DFT results

K2Cd2STeSe in Cm was studied in SevenNet-l3i5 (machine-learned potential), where its Voigt–Reuss–Hill shear modulus equals 7.26 GPa, its E_VRH equals 18.92 GPa, its ω_max(Γ) of the simulation cell equals 287.6 cm-1, its formation energy referenced to the C2/m phases of K2Cd2STe2 and K2Cd2SSe2 equals 3.001 meV atom⁻¹, its Poisson's ratio from the Hill-averaged bulk and shear moduli equals 0.303 and its longitudinal acoustic velocity (polycrystalline average) equals 2.576 km/s.